Simulation summary

crystal & symmetry & functional & computed bandgap [eV] \\
\hline
CsTl₃F₄ & R3m & HSE06 & 3.68 \\